DFT results

crystal & space group & system & theory & remark & result & measured \\
\hline
In₄P₂AsSb & Cm & - & PET-OMat-S (machine-learned potential) & - & volume 30 Å³/atom & - \\
Ge₄Si & R3̄m & - & DFT-PBEsol & - & bulk modulus 73 GPa & - \\
Ga₂CuInO₄ & P6̄m2 & applied [0001]–[112̄0] shear of +2.25% & DFT-r2SCAN & - & energy relative to the unstrained cell 0.775 meV/atom; shear stress 0.926 GPa & - \\
ZrSi₂N₄ & I4̄2d & - & DFT-PBE & without LO-TO splitting & highest zone-center phonon frequency 881 cm-1 & - \\
tetragonal TiPbO₃ & - & +1.5% uniaxial deformation along [100] & PET-OMAD-S (machine-learned potential) & - & lowest optical phonon at the zone centre (negative if imaginary) 75.94 cm⁻¹ & - \\
MnP & P6₃/mmc & - & DFT-PBE & - & net magnetic moment 1.0 μB/atom & MnP (Pnma): saturation moment per atom = 0.6 μB \\
VPtSe4 & P2/m & - & PBE+D3(BJ) & - & net magnetic moment 0.2 μB/atom & - \\
Au₃Na₄ & Cmmm & (001) biaxial strain, ε = +0.5% & DFT-PBEsol & - & lattice constant a 4.982 Å; lattice constant b 20.11 Å; lattice constant c 2.833 Å; density 7.987 g/cm³; mean distance to the nearest neighbour 2.833 Å; shortest distance from Au to its first shell of neighbours 2.833 Å & - \\
ZnGeN₂ & P2₁/c & - & DFT-PBEsol & - & lattice constant a 5.483 Å; lattice constant b 6.382 Å; lattice constant c 5.485 Å; density 5.747 g/cm³; mean distance to the nearest neighbour 1.898 Å; β of the conventional cell 91.07 ° & - \\
Mo₂Se₃Te & P3m1 & (0001) biaxial strain, ε = -2.4% & PBE+D3(BJ) & doubtful & static dielectric constant 17 & - \\
CdSnO₂ & P4mm & - & PBE0+D3(BJ) & - & calculated band gap 1.8 eV & - \\
FeSi-type RuSi & P213 & - & DFT-r2SCAN & - & bulk modulus 222 GPa & - \\